First-principles data

When orthorhombic Pca21 ZrO2 in which Ge occupies 12.5% of the cation sites as a cluster of neighbouring dopants (unstressed, Zr28Ge4O64 simulation cell, uniform polarization switching through a tetragonal intermediate structure) is calculated with r2SCAN+rVV10 (remark: this method missed its lab check; real films switch at far lower fields), the intrinsic coercive field from the path's steepest slope (forward) is 8.0 MV/cm and the intrinsic coercive field from the path's steepest slope (backward) is 32.6 MV/cm.
We ran r2SCAN+rVV10 on wurtzite-type GaN with lutetium substituted on 41.7% of the cation sites (no applied stress, one quasirandom Ga28Lu20N48 supercell, single-domain homogeneous reversal by way of the h-BN-type structure) (remark: this method missed its lab check; real films switch at far lower fields) and found that its intrinsic coercive field from the path's steepest slope (forward) is 17.3 MV/cm and its intrinsic coercive field from the path's steepest slope (backward) is 18.8 MV/cm.
When polar orthorhombic (Pca21) Hf0.5Zr0.5O2 with Y on 6.25% of the cation sites and compensating vacancies on 1.56% of the O sites (stress-free, one quasi-random Hf15Zr15Y2O63 cell, uniform polarization reversal through the tetragonal structure) is calculated with r2SCAN+rVV10 (remark: this method missed its lab check; real films switch at far lower fields), the intrinsic coercive field from the path's steepest slope (forward) is 10.6 MV/cm and the intrinsic coercive field from the path's steepest slope (backward) is 8.5 MV/cm.
When polar Pca2₁ orthorhombic HfO2 ((001) film, ε_biax = +2%, homogeneous ferroelectric switching, oxygen-crossing path, Pbcm intermediate structure) is calculated with PBEsol (remark: the same calculation in r2SCAN+rVV10 missed its lab check; real films switch at far lower fields), the intrinsic coercive field from the path's steepest slope (forward) is 17.0 MV/cm and the intrinsic coercive field from the path's steepest slope (backward) is 16.9 MV/cm.